DFT results

compound & space group & case & method & remark & result \\
\hline
GaAg$_{3}$Sr$_{4}$ & Pmm2 & - & DFT-PBEsol & - & lowest zone-centre optic mode frequency (negative when imaginary) 39.60 cm-1 \\
TiSnBa$_{2}$O$_{6}$ & Fm$\bar{3}$m & - & DFT-HSE06 & - & theoretical lowest direct bandgap 4.500 eV \\
Co$_{7}$Ni$_{2}$ & Immm & +1% biaxial strain in the (100) plane & DFT-PBEsol & - & V/N 11 Å3/atom \\
Ni$_{3}$Mn$_{3}$Sc$_{5}$Mg & Imm2 & - & DFT-r2SCAN & - & formation energy -0.2 eV atom⁻¹ \\
GaNa$_{2}$BO$_{4}$ & I$\bar{4}$ & - & DFT-HSE06 & - & formation energy -2.1 eV atom⁻¹ \\
CaCu & P63/mmc & on the lattice of SrCu & HSEsol & - & theoretical energy gap 0.0 eV \\
Pt$_{2}$RhFe$_{5}$ & I4/mmm & +2% biaxial strain in the (001) plane & DFT-PBEsol & - & density of states N(E) averaged over approximately E$_{F}$ ± 0.2 eV 1.224 states/eV per atom; spin polarization around the Fermi energy -29.77 %; maximum atom-resolved spin moment 2.770 Bohr magnetons; E$_{MCA}$ (positive: easy axis, negative: easy plane) 1.060 meV atom⁻¹; magnetocrystalline anisotropy constant K (K > 0 for an easy axis) 13.19 MJ/m³; orbital moment m$_{orb}$ of the most strongly magnetic element 0.080 Bohr magnetons \\
ZnY$_{2}$Sb$_{4}$ & P$\bar{4}$m2 & - & DFT-HSE06 & doubtful: it includes the strain energy of another functional's geometry & formation energy -0.8 eV atom⁻¹ \\